compound & method & remark & Kubo–Greenwood electrical resistivity at 300 K [μΩ·cm] \\
\hline
Ti-B-Ta metallic glass (31 at.% B and 20 at.% Ta, balance Ti) & r2SCAN & a learned potential made the glass & 202 \\
Zr-Al-Si metallic glass (28 at.% Al and 21 at.% Si, balance Zr) & r2SCAN & a learned potential made the glass & 226 \\
Cu-Ca-B metallic glass (32 at.% Ca and 12 at.% B, balance Cu) & r2SCAN & a learned potential made the glass & 159 \\
Ti-Al-C metallic glass (35 at.% Al and 25 at.% C, balance Ti) & r2SCAN & a learned potential made the glass & 221 \\
Zr-Y metallic glass (49 at.% Y, balance Zr) & r2SCAN & a learned potential made the glass; some cells are partly ordered & 209 \\
amorphous Mo46B34Al20 & r2SCAN & a learned potential made the glass & 210 \\
a-Mo-N-Si-B (24 at.% N, 12 at.% Si and 6 at.% B, balance Mo) & r2SCAN & a learned potential made the glass & 200 \\
Zr-La-Ta-Cu metallic glass (20 at.% La, 19 at.% Ta and 10 at.% Cu, balance Zr) & r2SCAN & a learned potential made the glass; the alloy has partly unmixed & 146 \\
Ni-Si metallic glass (36 at.% Si, balance Ni) & r2SCAN & a learned potential made the glass; some cells are partly ordered & 165 \\
Ni-Ti-Mo metallic glass (27 at.% Ti and 19 at.% Mo, balance Ni) & r2SCAN & a learned potential made the glass & 158 \\
a-Zr-N (35 at.% N, balance Zr) & r2SCAN & a learned potential made the glass; some cells are partly ordered & 258 \\
Ni-Si metallic glass (34 at.% Si, balance Ni) & r2SCAN & a learned potential made the glass & 150 \\